Simulation summary

* wurtzite AlN, Li at the Al position neighboring Li at the Al position, charge -1, spin 1/2, about C1 symmetry, nucleus: N with 1 N at 1.40 Å, 2 Al at 1.93 to 1.94 Å and 1 Li at 2.03 Å, 1.4 Å from the atom with the most spin: r2SCAN on HSE06 geometries (remark: the ground state is unsure; the sign means little, as η is near 1) ¹⁴N quadrupole coupling constant e²qQ/h -4.23 MHz